Task: estimate the PBEsol on HSE06 geometries result for interstitial C next to interstitial O in diamond cubic Si (Fd-3m) (charge +1, spin 1/2, about Cs symmetry, nucleus: Si with 1 O at 1.77 Å, 1 C at 1.82 Å and 3 Si at 2.32 to 2.59 Å, 1.82 Å from the atom with the most spin, mean of 2 alike) (remark: sensitive to the k-mesh).
Answer: net spin on the atom (in its Voronoi cell) 0.013 electrons